{"formula": "monoclinic NaBaAgSnTe2S2", "sg": "C2", "xc": "PET-OMAD-S (machine-learned potential)", "remark": "doubtful: the cell and its end members may not have kept one structure", "mixing energy relative to NaBaAgSnS4 and NaBaAgSnTe4 in the I-4 structure [meV/atom]": 17.51}